Computed values

When a surface O atom (bonded to H and Si, and to Ti of the adsorbate; donating an H bond to O; 0.4 Å below the adsorbate-free surface's top heavy atom; one of 2 alike) beside intact adsorbed TiI4 on am-SiO$_{2}$ with a surface OH concentration of 4.1 per nm² (coverage 0.69 per nm²) is calculated with PBEsol ΔSCF on r2SCAN+rVV10 geometries (remark: its lab check passed, but had no case like this; one small patch, and a learned potential made the glass; the surface is metastable, as it has a lower form), the E$_{B}$(O 1s) (adsorbate-free surface E$_{vac}$ = 0, calibrated to one experimental line) is 538.24 eV and the O 1s chemical shift referenced to the substrate's own O 1s line is 0.08 eV.